## orthorhombic C3 Ta2 Ti1 (space group Pmmm), Va_C[0] (site 1 of 4), 48-site supercell
DFT (r2SCAN) results
electronic DOS in a window of about ±0.4 eV centered on the Fermi energy: 0.292 states/eV per atom

## β-As2Te3 (space group R-3m), isolated sheet, 3-layer
rVV10 results
electron effective mass: 0.05 mₑ

## (110)-oriented monoclinic Pb3 S1 Se1 Te1 surface (space group C2/m), 12.4 Å thin film
DFT (PBEsol) results
computed minimum direct band gap: 0.858 eV

## Ca2Au2MgZn3Ga2 (space group C2)
DFT (PBEsol) results
remark: doubtful: the cell and its end members may not have kept one structure
excess enthalpy over a mechanical mixture of I4mm CaAuZn2Ga and I4mm CaAuMg2Ga: -10.46 meV/atom

## rhombohedral As1 Ca2 I1 (space group R-3m)
hybrid DFT (HSE06) results
computed minimum direct band gap: 2.647 eV

## trigonal ordered Hg0.375Zn0.625S0.375Se0.625 (space group P3m1)
DFT (r2SCAN) results
lattice parameter a: 4.052 Å
unit-cell parameter c: 26.88 Å

## trigonal ordered HfSSe0.25Te0.75 (space group P3m1), Nb_Hf (next to 3 S and 3 Se), 1/12 substitution
HSE06+D3(BJ) results
electronic DOS in a window of about ±0.4 eV centered on the Fermi energy: 0.274 states/eV per atom

## Hf2Zr2SnS10 (space group C2/m), sheet, 1 layer
HISS results
ionization potential (IP): 7.59 eV

## LaPtNiAl (space group R3m), neutral Ni-on-Pt antisite, 32-atom cell, from the pure elements
DFT (PBEsol) results
formation energy: 1.26 eV

## (001)-oriented tetragonal Ba4 In2 O1 surface (space group I41/amd), 22.8 Å thin film
BEEF-vdW results
computed bandgap energy: 0.00 eV

## Y3GaSi3 (space group Imm2), neutral Ga-on-Si antisite (3-fold site), 35-atom cell
DFT (PBEsol) results
electronic DOS in a window of about ±0.4 eV centered on the Fermi energy: 0.463 states/eV per atom

## (100)-oriented orthorhombic Ca1 Ge1 Pt1 surface (space group Imm2), 8.6 Å thin film
r2SCAN+rVV10 results
electronic DOS in a window of about ±0.2 eV centered on the Fermi energy: 0.398 states/eV per atom

## tetragonal Br2 Zn1 (space group I-42d)
DFT (r2SCAN) results
lattice parameter a: 5.819 Å
unit-cell parameter c: 10.67 Å

## orthorhombic Mo1 Rh2 (space group Cmcm), Va_Mo[0], 36-atom simulation cell, Rh-rich chemical potentials
r2SCAN+SOC results
remark: doubtful: it includes the strain energy of another functional's geometry
formation energy: 2.70 eV

## orthorhombic ordered W0.25Mo1.75N (space group Pmm2), Va_Mo[0] (site 6 of 7), relative to the pure elements, supercell of 24 atoms
SevenNet-l3i5 (machine-learned potential) results
formation energy: 1.25 eV

## monoclinic ordered Si0.5Ge0.4Sn0.1 (space group Cm), Va_Ge[0] (next to 1 Ge, 2 Si and 1 Sn), relative to the pure elements, supercell of 30 atoms
DFT (PBEsol) results
formation energy: 1.83 eV

## cubic Pd1 Rh1 Y2 (space group Fm-3m)
DFT (PBEsol) results
volume: 20.0 Å^3/atom

## thortveitite-type Sc2Ge2O7, Ru_Ge, 1/6 substitution
SG4 results
computed E_LUMO − E_HOMO: 0.804 eV

## (110)-oriented orthorhombic Ni3 Si4 Ti2 surface (space group Cmce), 7.0 Å thin film
DFT (r2SCAN) results
nearest-neighbor distance averaged over all atoms: 2.323 Å
slab thickness between the outermost nuclei: 6.335 Å
shortest nearest-neighbor distance: 2.207 Å

## Fr4RbBr5 (space group Immm), (100) surface, 10.2 Å film
DFT (PBEsol) results
ionization potential (IP): 5.34 eV

## ordered MoS0.5SeTe0.5, O_S in a sheet, 1/6 substitution
DFT (r2SCAN) results
substitutional energy: -1.11 eV

## monoclinic ordered W0.4Mo0.6S1.8Se0.2 (space group Cm), isolated sheet, 1 monolayer
r2SCAN+D3(BJ) results
computed minimum direct band gap: 1.815 eV

## (001)-oriented orthorhombic Ge1 Sb1 Y2 surface (space group Cmcm), 8.2 Å thin film
r2SCAN+SOC results
WF: 3.50 eV

## hexagonal Ga3 Mg3 Ru2 (space group P-62m), Co_Ru, 1/6 substitution
SevenNet-0 (machine-learned potential) results
substitutional energy: 0.58 eV

## In2Ga4PSb5 (space group P3m1), neutral Sb vacancy (site 5 of 5), 48-atom cell
rev-vdW-DF2 results
remark: doubtful: the moment doesn't fit the electron count, so bands are partly filled on this k-mesh
M_tot per cell: 0.555 μ_B
maximum atom-resolved spin moment: 0.028 μ_B

## cubic antiperovskite Ca3GeO
DFT (r2SCAN) results
bulk modulus: 64 GPa

## (10-10)-oriented rhombohedral BaBiO3 surface, 7.1 Å thin film
DFT (r2SCAN) results
surface formation energy: 0.72 J m-2

## rhombohedral Cu1 Hf1 N1 S1 (space group R-3m)
HSE12 results
computed bandgap energy: 2.18 eV

## AuIn2 (space group Fm-3m), Ti substituting for Au, 1 in 8
r2SCAN+SOC results
substitutional energy: 1.72 eV

## trigonal Ag7 Au3 Zn1 (space group P3), Cu_Au, 1/9 substitution
DFT (r2SCAN) results
substitutional energy: 0.44 eV

## NbPd2, (010) film, about 10 Å thick, with Pt for the outermost Pd
mBEEF results
WF: 4.76 eV

## (11-20)-oriented hexagonal Co1 Cu1 Ru2 surface (space group P-6m2), 3.9 Å thin film
DFT (r2SCAN) results
electronic DOS in a window of about ±0.2 eV centered on the Fermi energy: 0.894 states/eV per atom
DOS spin polarization near E_F: -7.99 %
maximum atom-resolved spin moment: 2.075 μ_B